With r2SCANh, we obtain for ordered Ba0.5Sr0.5CuO4 (P1, #1) (remark: doubtful: it includes the strain energy of another functional's geometry) a formation energy referenced to the P-1 phases of BaCuO4 and SrCuO4 of 7.295 meV atom⁻¹.